{"formula": "Nb3Ge5As", "sg": "C2", "case": "(201) surface", "xc": "r2SCAN+rVV10", "work function [eV]": 4.4}
{"formula": "Hf29TiO32N18", "sg": "Cm", "case": "neutral N vacancy, N-rich", "xc": "r²SCAN", "defect formation energy [eV]": 4.9}
{"formula": "Zr5In7Ga5Sn3", "sg": "#22", "case": "H_i", "xc": "r²SCAN", "binding energy of one added H atom [eV]": -0.81, "volume that one added H atom takes up [Å³]": 3.8, "change of the cell's net moment with one H atom added [μB]": 0.00}
{"formula": "Pt2PbSn3", "sg": "#224", "xc": "r²SCAN", "density [g/cm³]": 11.28, "cohesive energy [eV/atom]": 4.36, "states at Fermi level [per eV per atom]": 0.315}
{"formula": "Nb3Mo3Hg", "sg": "P4/nmm", "case": "(001) surface", "xc": "r²SCAN", "surface energy [J/m²]": 0.6}
{"formula": "ordered ZnGe0.5Si0.5P2", "sg": "#82", "xc": "r²SCAN", "net moment [μB per atom]": 0.0}
{"formula": "PbHf2GeTe2", "sg": "#194", "xc": "r2SCAN+rVV10", "volume [Å³ per atom]": 26}
{"formula": "CsBe2Al7V2O18", "sg": "R-3m", "xc": "r²SCAN", "net moment [μB per atom]": 0.0}
{"formula": "Cu2BeSnS4", "sg": "#82", "xc": "HSE06", "calculated band gap [eV]": 1.9}
{"formula": "V7SiO20", "sg": "#2", "xc": "r2SCAN+U", "bulk modulus [GPa]": 20}
{"formula": "NbRh5", "sg": "#65", "case": "(010) face", "xc": "r²SCAN", "remark": "on (010), next to Rh", "barrier to splitting adsorbed H2O in r2SCAN [eV]": 0.52, "barrier to splitting gaseous H2O in r2SCAN [eV]": 0.08, "energy of H2O's fragments side by side in r2SCAN [eV]": -0.81, "transition-state energy for splitting H2O in r2SCAN [eV]": 0.08}
{"formula": "Al4Mo2O9", "sg": "#165", "case": "ion: Cu, by: interstitial, directions: 1", "xc": "r2SCAN+U (on a learned potential's structures, which DFT didn't relax again where its forces were small, with any size correction from that potential's own relaxations)", "migration barrier for interstitial Cu along the easiest path [eV]": 2.88}
{"formula": "AlRhO3", "sg": "#194", "case": "(10-10) face", "xc": "r²SCAN", "surface energy [J/m²]": 2.3}
{"formula": "SrAlTaO5", "sg": "C2/c", "case": "(100) surface, against: GaN", "xc": "r²SCAN", "remark": "about 0.5 eV less on a face of like energy", "semilocal ionisation energy [eV]": 6.92, "semilocal electron affinity [eV]": 2.45}
{"formula": "La2HfO5", "sg": "#62", "xc": "r²SCAN", "bulk modulus [GPa]": 147}
{"formula": "Ba4BiAuGa6Se10S6", "sg": "#6", "xc": "HSE06", "calculated least direct gap [eV]": 0.85}